DFT results

| Crystal | Symmetry | Method | Remark | Density of states within about 0.2 eV of the Fermi level [states/eV per atom] | Spin polarisation near the Fermi level [%] | Shear modulus (Hill average) [GPa] | Young's modulus (Hill average) [GPa] | Elastic constant C11 [GPa] | Elastic constant C12 [GPa] |
|---|---|---|---|---|---|---|---|---|---|
| Co2La2O3S2 | I4/mmm | DFT (PBEsol) | not the ground state | 0.623 | -32.55 | 40.60 | 105.3 | 188.7 | 79.29 |